DFT results

Task: estimate the HSE06 ΔSCF on r²SCAN geometries result for a Zn atom (neighbours O at 1.90, 1.92 and 2.15 Å; H at 1.70 Å; nearest metal In at 2.88 Å; 1.7 Å from the defect) at an O vacancy holding one H (charge -1; as H on metal; the missing O was bonded to 3 In and 1 Zn; nearest metals Zn at 1.7 Å, In at 1.9 Å, In at 2.0 Å, In at 2.4 Å and Ga at 3.7 Å) in a-In–Ga–Zn–O with cation ratio In:Ga:Zn = 2:1:1 (remark: not checked against measurements; a learned potential made the glass; it may ionize in a larger cell; metals trap two of the electrons, and in HSE06 such forms are almost never as stable as charge +1; without the cell's charged background, about 0.2 eV higher per unit of positive charge).
Answer: Zn 2p core-level shift (CLS) from the mean Zn binding energy in the pristine film 0.01 eV

Q: What does r²SCAN ΔSCF on HSE06 geometries give for a Zn atom (bonded to 5 O at 1.97 to 2.08 Å; bonded to the added O; 0.4 Å into the amorphous In3GaZn2O8 from the interface) at interstitial O (charge -2; 0.8 Å into the amorphous In3GaZn2O8 from the interface) in a stack of amorphous HfO2/amorphous In3GaZn2O8 heterostructure (remark: atoms' shifts narrowly missed their lab check; one small model of the interface; includes a wider rearrangement of the stack)?
A: The Zn 2p chemical shift from the average binding energy in the bulk-like region of the amorphous In3GaZn2O8 in the absence of the defect is -0.58 eV.